second transition state in the aqueous cleavage of the Si-Cl bond of Si(OSiH3)3-Cl (a cluster model of SiO2 with leftover Cl) by HF2⁻, 3 further explicit waters, etchant at 1 mol/L, associative path; at this point: Si-Cl breaks; ωB97M-V/SMD//B3LYP-D4; bond order (Wiberg) of the Si–Cl linkage to the departing fragment: 0.30; IAO net charge q(Si) of the central atom: 1.88 e; charge of the departing Cl atom in the intrinsic atomic orbital basis: -0.73 e